Formula	System	Theory	Remark	Result
adsorbed HCOO on Ir(111) with preadsorbed Cl at 7.8 atoms/nm²	surface cell area 1.03 nm²	rev-vdW-DF2	this method missed its lab check on clean surfaces; the search may have missed a lower arrangement of the layer	formation energy (against H2O(g), CH4(g) and H2(g)) 1.98 eV; change in adsorption energy from the clean surface (positive if weaker) 0.87 eV
CN adsorbed on Al-terminated NiAl(100)	-	optB88-vdW//rev-vdW-DF2	the same calculation in rev-vdW-DF2 missed its lab check	formation energy (against CH4(g), NH3(g) and H2(g)) 1.31 eV